{"formula": "USbTe", "sg": "No. 129", "case": "Re-on-U substitution (ReU), 1 in every 8 substituted", "xc": "PET-OMat-S (machine-learned potential)", "substitution energy [eV]": 3.9}
{"formula": "Ti2Cr2AlC3", "sg": "No. 194", "xc": "DFT-r2SCAN", "density of states within about 0.4 eV of the Fermi level [states/eV per atom]": 0.368, "spin polarisation near the Fermi level [%]": 34.81, "largest spin moment on one atom [μB]": 1.909}
{"formula": "TeAsCl", "sg": "No. 186", "case": "atomically thin sheet, 1-layer slab", "xc": "r2SCAN+rVV10", "remark": "doubtful: it includes the strain energy of another functional's geometry", "energy of formation [eV/atom]": -0.3}
{"formula": "Zr6NbRh5", "sg": "C2/m", "case": "Sc substituting for Zr (next to 2 Nb and 6 Rh), 1 in 12", "xc": "DFT-r2SCAN", "lattice constant a [Å]": 8.142, "lattice constant b [Å]": 13.80, "lattice constant c [Å]": 4.631, "mean distance from the doped site to its 8 nearest neighbours [Å]": 2.863, "change in volume per atom [%]": -0.377}
{"formula": "(11-20)-oriented CsRbCd2P2 surface", "sg": "No. 164", "case": "11.0 Å thick", "xc": "mBEEF", "ionization energy [eV]": 3.8}
{"formula": "La2Pd3AgP4", "sg": "No. 115", "case": "neutral Pd-site vacancy (VPd) (4-fold site), calculated in a cell of 40 atoms", "xc": "optB86b-vdW", "density of states within about 0.4 eV of the Fermi level [states/eV per atom]": 0.345}
{"formula": "ZnS2C2O6F6", "sg": "No. 148", "case": "atomically thin sheet, 1-layer slab", "xc": "HSEsol", "electron affinity [eV]": 1.2}
{"formula": "Ga2Al4N3P3", "sg": "No. 8", "case": "Fe-on-Ga substitution (FeGa) (4-fold site), 1 in every 4 substituted", "xc": "HISS", "theoretical widest gap near the Fermi level [eV]": 1.142, "theoretical gap between filled and empty levels [eV]": 1.142, "net spin moment of the cell [μB]": 5, "largest spin moment on one atom [μB]": 3.825}
{"formula": "In3AlGa2As3Sb3", "sg": "No. 157", "xc": "PBE0", "energy of mixing from InGaAsSb and InAlAsSb in the P3m1 structure [meV/atom]": 0.609}
{"formula": "(101)-oriented BeCu2I4 surface", "sg": "No. 121", "case": "10.5 Å thick", "xc": "DFT-r2SCAN", "ionization energy [eV]": 5.4}
{"formula": "MgSc2SnO6", "case": "(10-10) film, about 9 Å thick (on the ordered crystal's own axes), with Al for the outermost Sc", "xc": "HISS", "theoretical band gap [eV]": 2.7}
{"formula": "Ru2Si", "sg": "C2/m", "case": "(100) surface, 9.7 Å film", "xc": "DFT-PBEsol", "work function [eV]": 4.3}
{"formula": "CuIn2AsSe2", "sg": "I-4m2", "case": "Sb substituting for Se, 1 in 10", "xc": "DFT-r2SCAN", "lattice constant a [Å]": 4.220, "lattice constant c [Å]": 17.70, "mean distance from the doped site to its 4 nearest neighbours [Å]": 2.655, "change in volume per atom [%]": 1.401}
{"formula": "Al2O3", "sg": "Pbcn", "case": "P substituting for O (site 1 of 2), 1 in 24", "xc": "Hartree-Fock", "net spin moment of the cell [μB]": 1, "largest spin moment on one atom [μB]": 0.347}
{"formula": "Na4CoO4", "sg": "No. 2", "xc": "N12", "remark": "not the ground state", "largest spin moment on one atom [μB]": 2.848}
{"formula": "(11-20)-oriented CdSnAsSb surface", "sg": "No. 160", "case": "8.9 Å thick", "xc": "DFT-HSE06", "remark": "doubtful: it includes the strain energy of another functional's geometry", "surface energy [J/m2]": 0.4}
{"formula": "(11-20)-oriented Zr2Ni3CuGa2 surface", "sg": "No. 156", "case": "6.1 Å thick", "xc": "DFT-HSE06", "work function [eV]": 4.4}
{"formula": "(10-10)-oriented Sc6MoAs2 surface", "sg": "No. 189", "case": "18.8 Å thick", "xc": "WC", "work function [eV]": 2.3}
{"formula": "(110)-oriented Sr2HgGe surface", "sg": "No. 225", "case": "5.5 Å thick", "xc": "HSEsol+SOC", "theoretical smallest direct gap [eV]": 0.474}
{"formula": "Cu2SbTe3", "sg": "No. 9", "case": "Co-on-Cu substitution (CoCu) (site 1 of 2), 1 in every 12 substituted", "xc": "DFT-r2SCAN", "substitution energy [eV]": 0.7}
{"formula": "InSn3Bi", "sg": "P21/m", "case": "(010) surface, 8.0 Å film", "xc": "DFT-HSE06", "remark": "doubtful: the cells may differ in a second way, such as a distortion that only some of them made, so their differences needn't come from the stated change", "work function [eV]": 4.1}
{"formula": "(101)-oriented IrPtSn4 surface", "sg": "No. 123", "case": "14.8 Å thick", "xc": "DFT-HSE06", "remark": "doubtful: it includes the strain energy of another functional's geometry", "surface energy [J/m2]": 0.7}
{"formula": "MgTiNb2O8", "sg": "No. 5", "xc": "DFT-PBEsol", "theoretical widest gap near the Fermi level [eV]": 2.588, "theoretical gap between filled and empty levels [eV]": 2.588}
{"formula": "MgAg2SiS4", "sg": "I-42m", "case": "(100) surface, 13.7 Å film", "xc": "DFT-HSE06", "surface energy [J/m2]": 0.7}